Computed values

tetragonal WO3 [P4/nmm, No. 129], (001) surface by r2SCAN (remark: may be polar) => surface energy 2.13 J/m^2
Ca3As4 [Fdd2, No. 43], (010) surface by r²SCAN+rVV10 => surface energy 0.73 J/m^2
ThBa2O4 [Pbca, No. 61], (110) surface by r2SCAN => surface energy 0.73 J/m^2
Mo2Nb3Ti4 [P-1, No. 2], (010) surface by r2SCAN => surface energy 2.17 J/m^2
Cu3Pt9B5 [P-62m, No. 189], (10-10) surface by r2SCAN => surface energy 1.62 J/m^2
Pd2RuTa [I4/mmm, No. 139], (111) surface by r2SCAN => surface energy 2.30 J/m^2
C40 NbSi2 [P6222, No. 180], (22-43) surface by r2SCAN => surface energy 2.16 J/m^2
PdLi3 [Fm-3m, No. 225], (110) surface by r2SCAN => surface energy 0.70 J/m^2
PbLiF3 [R3c, No. 161], (10-14) surface by r2SCAN => surface energy 0.52 J/m^2
denningite-type MnCuTe4O10, (101) surface by r²SCAN+U => surface energy 0.66 J/m^2
wurtzite GaP, (11-20) surface by r²SCAN+rVV10 => surface energy 0.95 J/m^2 [expt.: GaP (zinc-blende, F-43m): surface energy 1.9 J/m² ((110) face)]
MoSc [Fd-3m, No. 227], (110) surface by r2SCAN => surface energy 1.42 J/m^2
CoTe [P63/mmc, No. 194], (11-20) surface by r²SCAN+rVV10 => surface energy 1.05 J/m^2
Pt2ScSi [Cmcm, No. 63], (112) surface by r2SCAN => surface energy 1.66 J/m^2
CuIr2La3 [Pnma, No. 62], (102) surface by r2SCAN => surface energy 0.94 J/m^2
C12N2F10 [C2/c, No. 15], (100) surface by r²SCAN+rVV10 => surface energy 0.11 J/m^2